## K4Mg2SnSi [Amm2]
DFT (PBEsol) results
bulk modulus B: 15 GPa

## ZrCoNiCu [Pmmm]
HSEsol results
bulk modulus B: 190 GPa

## Sn2PbCdSe4 [Cmmm]
PET-OMat-S (machine-learned potential) results
bulk modulus B: 50 GPa

## Al5P2As2Sb [C2], keeping the Ga5P2As2Sb lattice
GFN1-xTB (tight binding) results
bulk modulus B: 42 GPa

## nickel dichloride [P2_1/c]
rVV10 results
remark: doubtful: it relaxed to a cell whose proportions differ from the given one's by over 8%
bulk modulus B: 27 GPa
experiment: NiCl2 (R-3m): bulk modulus = 25.3 GPa

## CrIr3 [Pm-3m]
DFT (PBEsol) results
bulk modulus B: 349 GPa

## CaCdV2O7 [C2]
DFT (PBEsol) results
bulk modulus B: 84 GPa

## boron trisulfide [P3_121]
DFT (PBEsol) results
bulk modulus B: 30 GPa

## Ni4Ru5Cu [P4/mmm]
MACE-MPA-0 (machine-learned potential) results
bulk modulus B: 246 GPa

## ordered MgTe0.2Se0.8 [Immm]
DFT (PBEsol) results
bulk modulus B: 61 GPa

## Sc2TiAs3 [P-3m1]
MACE-MPA-0 (machine-learned potential) results
bulk modulus B: 89 GPa

## Ti4PAsSb2 [P2/m]
PET-OMAD-S (machine-learned potential) results
bulk modulus B: 110 GPa